Computed values

Fe₃(PO₄)₂·8H₂O (010) surface [C2/m], terminated by 2 H over 2 O and 2 H / r2SCAN+U+rVV10 / cleavage energy per unit area: 40.7 meV/Å² / mean in-plane tensile surface stress: -0.3 N/m
Ga₇Te₁₀ (11-20) surface [R32], terminated by Te over 2 Te, from the bulk band edges / DFT-HSE06 / ionization potential: 5.31 eV
Hg₂As₃Br [C2/c], S on the Br site, Δμ at the growth limit of lowest defect ΔHf / r2SCAN+rVV10 with HSE06 band edges / formation energy at the VBM for charge state +1: 0.42 eV / formation energy at the VBM for charge state -1: 1.61 eV
YFe2Ge2 [I4/mmm], (101) surface, ending in half a plane of Y over Fe / DFT-r2SCAN / sphere-integrated magnetic moment of the topmost iron atoms: 2.61 Bohr magnetons